Relaxed structures from a DFT study of these cases:
- solid Re(C5HMe4)O3 (C5HMe4 has SMILES Cc1c(C)c(C)[cH-]c1C); molecular crystal
- gaseous Re(C5HMe4)O3 (C5HMe4 has SMILES Cc1c(C)c(C)[cH-]c1C)

They can include metastable forms, forms that only their symmetry keeps from distorting, and reference structures, such as a clean host or a free molecule. Many lattices were held, and may come from another functional.

The crystal (ReC9H13O3), relaxed in rev-vdW-DF2 with the lattice free:
{"group": "P2_1/c", "cell": {"a": 11.979, "b": 6.004, "c": 17.574, "beta": 131.97}, "sites": [["C", "4e", 0.0721, 0.2242, 0.4363], ["C", "4e", 0.0771, 0.7261, 0.1698], ["C", "4e", 0.1042, 0.6892, 0.2615], ["C", "4e", 0.2194, 0.7305, 0.6998], ["C", "4e", 0.249, 0.6813, 0.6315], ["C", "4e", 0.261, 0.72, 0.3484], ["C", "4e", 0.3319, 0.6988, 0.457], ["C", "4e", 0.3328, 0.7325, 0.8102], ["C", "4e", 0.4947, 0.6869, 0.8698], ["H", "4e", 0.0193, 0.6437, 0.2648], ["H", "4e", 0.065, 0.1692, 0.4927], ["H", "4e", 0.1162, 0.1041, 0.9565], ["H", "4e", 0.152, 0.1186, 0.4416], ["H", "4e", 0.1552, 0.7333, 0.5521], ["H", "4e", 0.2645, 0.0003, 0.132], ["H", "4e", 0.2759, 0.6886, 0.972], ["H", "4e", 0.3183, 0.5278, 0.4726], ["H", "4e", 0.3534, 0.7387, 0.1597], ["H", "4e", 0.4381, 0.2001, 0.5473], ["H", "4e", 0.4524, 0.7389, 0.5106], ["H", "4e", 0.4596, 0.1987, 0.1527], ["H", "4e", 0.4935, 0.0168, 0.6479], ["O", "4e", 0.0632, 0.2371, 0.6401], ["O", "4e", 0.2672, 0.2481, 0.3542], ["O", "4e", 0.3694, 0.1634, 0.7532], ["Re", "4e", 0.2231, 0.1051, 0.7504]]}

A free molecule (9 C, 13 H, 3 O and 1 Re atoms), relaxed in rev-vdW-DF2:
26
pbc="F F F"
H -1.845 -2.869 0.999
H -2.654 -1.956 -0.299
H -2.794 -1.407 1.383
H 2.615 0.54 2.345
H 2.407 1.912 1.229
H 1.328 1.743 2.627
H 0.315 -1.942 -2.418
H -0.464 -0.383 -2.781
H -1.428 -1.731 -2.128
H 2.582 -0.209 -1.733
H 1.442 1.073 -2.206
H 2.623 1.365 -0.905
H -0.571 -0.28 2.6
O -0.617 2.734 1.102
O -2.772 1.087 0.451
O -0.985 1.896 -1.537
C -2.11 -1.857 0.65
C 1.869 1.184 1.851
C -0.453 -1.228 -2.075
C 1.957 0.613 -1.348
C -0.232 -0.315 1.565
C -0.88 -1.026 0.503
C 0.926 0.354 1.048
C -0.148 -0.756 -0.693
C 0.968 0.097 -0.356
Re -1.079 1.362 0.126

A free molecule (9 C, 13 H, 3 O and 1 Re atoms), relaxed in rev-vdW-DF2:
26
pbc="F F F"
H 0.261 1.856 2.901
H 0.135 2.901 1.458
H 1.731 2.347 2.018
H 1.188 -2.242 -2.14
H 2.535 -1.089 -2.035
H 2.43 -2.445 -0.881
H -2.126 -0.375 2.282
H -2.773 0.134 0.705
H -2.059 1.338 1.804
H -2.152 -1.527 -1.057
H -0.834 -2.697 -1.31
H -1.651 -2.607 0.27
H 2.589 0.697 0.09
O -0.196 2.793 -0.853
O -1.616 0.677 -1.995
O 1.06 1.076 -2.666
C 0.68 2.05 1.903
C 1.841 -1.701 -1.442
C -1.965 0.309 1.431
C -1.283 -2.011 -0.581
C 1.579 0.301 0.196
C 0.56 0.846 1.033
C 1.061 -0.842 -0.501
C -0.624 0.075 0.812
C -0.308 -0.985 -0.112
Re -0.061 1.117 -1.329
